Simulation summary

cubic potassium magnesium scandium fluoride KMgScF6 in F-43m, cubic, temperature: 300 by Boltzmann equation in PET-MAD (on a structure that the potential relaxed and DFT didn't) => free path beyond which half of the heat is carried at 300 K by the Boltzmann equation in a learned potential 4.1 nm